Calculated properties

| compound | case | theory | remark | result |
|---|---|---|---|---|
| amorphous Ga2O3 | reaction Ga-O + H2O → Ga-OH + H-O of one molecule with one Ga-O bond, at one 1.79 Å bond picked for a low product, with the attacked Ga bonded to 4 O, and the leaving O to 2 Ga at an angle of 103° to the bond, at the transition state | r²SCAN+rVV10 | a learned potential made the glass; other bonds change too; the attacked bond doesn't fully break | net charge on the attacked Ga by Bader partitioning 1.99 e; QTAIM charge of the leaving O atom -1.26 e; q$_{Bader}$(O of the molecule) -1.27 e; partial charge (Bader) on the transferred H 0.61 e |
| amorphous InGaZnO4 | reaction Ga-O + HF → Ga-F + H-O of one molecule with one Ga-O bond, at one 1.84 Å bond picked as typical, with the attacked Ga bonded to 4 O, and the leaving O to 2 Ga and 2 In at angles of 104°, 121° and 135° to the bond, before the molecule comes | r²SCAN+rVV10 | a learned potential made the glass | net charge on the attacked Ga by Bader partitioning 1.89 e; QTAIM charge of the leaving O atom -1.31 e |